Simulation summary

| Compound | Symmetry | Case | Method | Result |
|---|---|---|---|---|
| CuVF$_{6}$ | P$\bar{1}$, no. 2 | - | r²SCAN | formation energy -2.7 eV per atom |
| Bi2Cr5O18 | C2 | (001) surface | r²SCAN+rVV10 | ionization potential (semilocal DFT) 8.98 eV; semilocal EA 7.12 eV |
| Ca$_{3}$Al$_{2}$As$_{4}$ | C2/c, no. 15 | - | r²SCAN+rVV10 | net magnetic moment μ 0.0 Bohr magnetons per atom |
| RhPt$_{5}$Ge$_{2}$ | P2/m, no. 10 | - | r²SCAN | density ρ 16.85 g/cm3; energy relative to competing phases 24 meV/atom; cohesive energy 5.53 eV per atom; electronic density of states at the Fermi level N(E$_{F}$) 0.64 per eV per atom |